Calculated properties

Na₄Ni₃Pd₃ [Cm] by HSE06 hybrid DFT (remark: doubtful) → ΔE_mix vs. Immm Na₂Pd₃ and Immm Na₂Ni₃ -130.6 meV per atom